First-principles data

[HSE06 hybrid DFT] diamond cubic Si in Fd-3m, Al on Si's site next to interstitial C, charge 0, spin 1/2, about C2v symmetry, nucleus: Si with 4 Si at 2.34 to 2.36 Å, 5.26 Å from the atom with the most spin, mean of 4 alike (remark: the isotropic part lacks core polarization): weakest principal silicon-29 hyperfine coupling = -9.91 MHz, intermediate-magnitude principal value of the ²⁹Si hyperfine tensor = -10.2 MHz, silicon-29 hyperfine interaction along the principal axis of strongest coupling = -14.4 MHz
[r2SCAN meta-GGA] molecule of O₂ occupying an interstice of an amorphous InGaZnO₄ network quenched at 3 kelvin per picosecond, charge -1, as a superoxide ion, with O bonded to Zn at 2.37 Å, and O bonded to In at 2.25 Å, Ga at 2.26 Å (remark: a learned potential made the glass): interatomic distance in the O–O bond = 1.330 angstrom, highest defect-mode frequency in the harmonic, fixed-host approximation = 1135 cm^-1, avg. Bader charge per atom of that O = -0.41 e
[transition-state theory on optB88-vdW//r2SCAN+rVV10] amorphous SiO2 with 4.1 F per nm², tricarbonyl(trimethylenemethane)ruthenium adsorbed, 1.45 nm² cell (remark: not checked against measurements; one patch of a glass that a learned potential made; the slab has a lower form): Arrhenius parameter Ea of molecular desorption at 250 °C = 0.79 eV, log10 of the rate constant for non-dissociative desorption in s⁻¹ at 150 °C = 7.8, log10 of the rate constant for non-dissociative desorption in s⁻¹ at 250 °C = 9.6, log10 of the rate constant for non-dissociative desorption in s⁻¹ at 350 °C = 10.8, log10 of the rate constant for non-dissociative desorption in s⁻¹ at 450 °C = 11.7
[transition-state theory on HSE06-D3(BJ)//r2SCAN+rVV10] OH-terminated a-MoO₃ (4.1 OH/nm²) as a model for molybdenum native oxide, reaction [C4H9O3P]H* + MoO2Cl2 → [C4H9O3P]MoO2Cl* + HCl at a full inhibitor layer of butylphosphonic acid (bound by BuPO3H2 + OH* → PC4H10O3* + H2O; 3.4 per nm²), less one molecule per cell,, 1.46 nm² slab cell, gas phase at 10 Pa (remark: not checked against measurements; a structure isn't fully relaxed; from a constrained structure, not a true saddle; one patch of a glass that a learned potential made; the reference layer relaxed to a lower form; with estimated vibrations): log10 k_fwd (k_fwd in s⁻¹, adsorbed reactant) at 400 °C = 7.6
[one-shot HSE06 on r2SCAN+rVV10 orbitals and geometries] polar o-phase (Pca21) HfO₂ (001) film with 6 layers of metal ions and vacuum on both sides, polar along c, 1 O removed from each face per 26 Å² cell and 2 F added per O removed, polarity labels refer to the as-cut slab (remark: not checked against measurements; the film left that phase as it relaxed, and what it became depends on the search; rough, as the bare film leaves this phase): formation energy of the F-substituted slab from the clean slab and HF with loss of H₂O, per O replaced by 2 F (negative if favourable) = -2.339 eV
[rev-vdW-DF2] reaction BH₃* + F* → BH₂* + HF* on the Mo(110) surface (remark: this method missed its lab check): ETS − EIS, with the reactants adsorbed separately as the initial state = 1.75 eV
[RPBE on rescaled r2SCAN geometries] cubic Rh in Fm3̄m, nitrogen at an interstitial site, at 1 bar N₂, assuming no compound formation (remark: the same calculation in r2SCAN missed its lab check on heats of solution): common logarithm of the equilibrium N-to-host atom ratio in solid solution at 100 °C = -30.6, common logarithm of the equilibrium N-to-host atom ratio in solid solution at 400 °C = -18.9, common logarithm of the equilibrium N-to-host atom ratio in solid solution at 800 °C = -13.4
[transition-state theory on optB88-vdW//r2SCAN+rVV10] amorphous Si₃N₄ film surface with NH₂ and NH site densities of 4.3 and 4.3 nm⁻², respectively, reaction NH2* + benzotriazole → C6H4N3* + NH3, 1.16 nm² slab cell, gas phase at 10 Pa (remark: r2SCAN+rVV10 missed its lab check on sticking probabilities; its edge-sharing tetrahedra may be unusually reactive; one patch of a glass that a learned potential made; the saddle may be that of another motion; the slab has a lower form): common logarithm of the net per-site reaction rate in s⁻¹ at 150 °C, competition from other reactions ignored = -1.1, common logarithm of the net per-site reaction rate in s⁻¹ at 250 °C, competition from other reactions ignored = -0.6, common logarithm of the net per-site reaction rate in s⁻¹ at 350 °C, competition from other reactions ignored = -0.5, common logarithm of the net per-site reaction rate in s⁻¹ at 450 °C, competition from other reactions ignored = -0.5
[r2SCAN meta-GGA] Er-doped wurtzite GaN with Er on 16.7% of cation sites, fully relaxed, one Ga₄₀Er₈N₄₈ SQS, uniform switching through the layered hexagonal (P6_3/mmc) structure (remark: not checked against measurements): switching barrier Eb = 365.8 meV per formula unit, E_reversed − E_initial (dopants fixed in place) = 2.4 meV per formula unit, Ps along c (ΔP/2) = 121.2 μC cm⁻²
[r2SCAN meta-GGA] the Σ31 (7-32)[11-2] symmetric tilt grain boundary in fcc Al: minimum Al-Al distance = 2.54 angstrom
[transition-state theory on rev-vdW-DF2//r2SCAN+rVV10] bare Ru(0001) slab, reaction Ru(tmm)(CO)3 → Ru(tmm)(CO)2* + CO* (Ru(tmm)(CO)3 = tricarbonyl(trimethylenemethane)ruthenium) at a full inhibitor layer of hexanethiol (bound by HexSH → C6H13S* + ½ H2; 5.7 per nm²), less one molecule per cell,, 1.57 nm² slab cell, gas phase at 10 Pa (remark: not checked against measurements; from a constrained structure, not a true saddle; the inhibitors move aside, over an unknown barrier; the top may be a constrained point on the way into the layer; with estimated vibrations): Arrhenius activation energy referenced to the adsorbed state at 250 °C = 1.36 eV, log10 k_fwd (k_fwd in s⁻¹, adsorbed reactant) at 250 °C = -0.3, log10 of the backward rate constant (s⁻¹) at 250 °C = -3.0, log10 of the reactive sticking coefficient at 250 °C = -14.1
[LC-ωPBE-D3(BJ)/SMD//B3LYP-D4] silicon nitride wet-etch step in which aqueous HF with HCl breaks the Si-N bond of the model cluster Si(NH₂)₃-NHSiH₃, associative mechanism, 3 additional explicit waters, preformed etchant complex at 1 mol/L (remark: this method missed its lab check): G(product complex) − G(separated reactants) at 25 °C = -148.9 kJ mol⁻¹
[r2SCAN meta-GGA] 4H-SiC in P63mc, N on C's site next to a vacancy of Si, in its lowest form at each charge (remark: not checked against measurements): lowest principal value of the force dipole tensor at defect charge q = -2, Fermi level at the top of the valence band (positive when it dilates the crystal) = -5.4 eV, P2 (principal elastic dipole components ordered P1 ≤ P2 ≤ P3, positive = expansive), q = -2, EF = E_VBM = 2.7 eV, most positive principal value of the elastic dipole tensor for charge state -2, Fermi level pinned at the VBM (positive for an expansive defect) = 6.8 eV
[r2SCAN meta-GGA] V_O near the a-SiO₂/a-InGaZnO₄ interface, a-SiO₂ side, 0.1 Å from interface 2, local coordination 2 In + 1 Si (remark: one site in one model; a nearby site is lower; a lower state of another sort isn't counted; the same calculation in HSE06 missed its lab check): U_eff = E(q+1) + E(q−1) − 2E(q) at q = +1 = -1.08 eV
[r2SCAN meta-GGA] Mg/Ti co-substituted wurtzite AlN with cation-site fractions of 4.17% Mg and 4.17% Ti, fully relaxed, single Al₄₄Mg₂Ti₂N₄₈ SQS: static dielectric tensor component ε11 = ε22 at constant strain (3 ∥ c) = 8.13, static dielectric constant along c at fixed strain = 9.81
[r2SCAN+SOC + Boltzmann transport with a constant relaxation time] LuNi4B in P6/mmm, r2SCAN structure (remark: the same calculation in r2SCAN missed its lab check on Hall coefficients for a constant mean free path; a component's sign depends on the scattering that is assumed; so anisotropic that a polycrystal's value can lie far from the mean): ordinary low-field Hall coefficient RH for B ∥ a at 295 K (negative for electrons) = 1.92 ×10⁻¹⁰ m³/C, 295 K low-field ordinary Hall coefficient (B along c, electrons negative, holes positive) = 2.40 ×10⁻¹⁰ m³/C, direction-averaged ordinary low-field Hall coefficient RH at 295 K (negative for electrons) = 2.08 ×10⁻¹⁰ m³/C